Computed values

formula  symmetry  method  formation energy [eV/atom]
sodium calcium yttrium fluoride (NaCaYF6)  Imm2, #44  r²SCAN  -4.07